Calculated properties

crystal & case & functional & remark & electron affinity [eV] \\
\hline
GST-124 (GeSb$_2$Te$_4$) & isolated sheet & LDA & doubtful & 4.22 \\
WS2 & sheet, two layers, parallel, S over W & r²SCAN & doubtful & 3.96 \\
GeBiSbTe4 & sheet, two layers, turned 180°, Te over Ge & rev-vdW-DF2 & doubtful & 5.36 \\
plumbous chloride (PbCl$_2$) & isolated sheet, bilayer, parallel stacking, Cl above subsurface Cl & LDA & - & 4.44 \\
Sb$_2$SnTe$_4$ & isolated sheet, bilayer, parallel stacking, Te over Sb & LDA & - & 4.55 \\
germanium carbide (GeC) & isolated sheet & rev-vdW-DF2 & - & 2.96 \\
stannic sulfide (SnS$_2$) & isolated sheet, 2L, parallel orientation, S eclipsing S & r2SCAN+rVV10 & - & 5.30 \\
cadmium scandium selenide (CdSc$_2$Se$_4$) & isolated sheet, 2L, parallel orientation, Se eclipsing Se & PBE+D3(BJ) & - & 4.14 \\
tin(IV) oxide (SnO$_2$) & isolated sheet, two monolayers stacked with a 180° twist, oxygen above oxygen & PBE+D3(BJ) & - & 5.87 \\
molybdenum(IV) selenide (MoSe$_2$) & isolated sheet & LDA & - & 3.96 \\
BiSbSe$_3$ & isolated sheet, two monolayers stacked with a 180° twist, selenium above selenium & PBEsol+D3 & doubtful & 5.04 \\
STeW & isolated sheet, bilayer, parallel stacking, S over W & PBE+D3(BJ) & doubtful & 3.01 \\
zirconium disulphide (ZrS$_2$) & isolated sheet, two monolayers stacked with a 180° twist, sulfur above sulfur & LDA & - & 5.69 \\
CdCl2 & sheet & LDA & - & 4.08 \\
indium(II) selenide (InSe) & isolated sheet, two monolayers stacked with a 180° twist, selenium above selenium & PBE+D3(BJ) & - & 4.51 \\
SSeW & isolated sheet & LAK & doubtful & 3.15 \\